First-principles data

* CuPt-ordered In2PAs(11-20), 8.4-Å-thick slab: PBE+D4 ionisation energy 5.04 eV
* beta-BeO(0 0 1), 12.1-Å-thick slab: HSEsol ionisation energy 8.30 eV
* monoclinic HfO2(0 0 1) in P21/c, 10.3-Å-thick slab: PW91 ionisation energy 6.92 eV
* Cd2SSe(11-20) in P3m1, 4.2-Å-thick slab: LDA ionisation energy 6.17 eV
* CoIrCl6 (cobalt iridium chloride), substitutional Mo impurity at the Ir site (MoIr) in a sheet, 1 out of 4: HSE06 ionisation energy 7.10 eV
* GeSiO4(0 1 0) in P21/c, 6.6-Å-thick slab: PBEsol ionisation energy 8.40 eV
* LiI in Fm-3m, (110) surface, 6.4 Å film: PBE ionisation energy 5.54 eV; vs experimental value: LiI (Fm-3m): ionisation energy = 7.3 eV (photoemission threshold)
* BiSbTe3, neutral Bi-on-Sb antisite in a sheet, 20-atom cell: PBEsol ionisation energy 5.19 eV
* H2P2ZrO6 in P-3m1, 2D sheet, number of layers: 2: PBEsol ionisation energy 6.41 eV
* Bi2Sb2S3Te3 in Cm, 2D sheet, thickness 1 layer: HSE06@PBE ionisation energy 5.65 eV
* GaInSeTe in R3m, 2D sheet, number of layers: 3: PBEsol (remark: doubtful) ionisation energy 5.57 eV
* AlGa2PAs2(0 1 0) in Imm2, 4.0-Å-thick slab: HSE06@PBE ionisation energy 5.76 eV
* AlN (aluminum nitride), neutral missing N atom (VN) in a sheet, 32 atoms per supercell: HSE06+D3(BJ) ionisation energy 2.91 eV
* PbZnTe2 (lead zinc telluride) in P63mc, 2D sheet, number of layers: 2: LDA (remark: doubtful) ionisation energy 5.04 eV
* TiCs2PCl(11-20) in P-6m2, 6.4-Å-thick slab: r²SCAN ionisation energy 2.94 eV
* Si2CN4(1 0 0) in Aea2, 5.5-Å-thick slab: PBE0@PBE ionisation energy 7.68 eV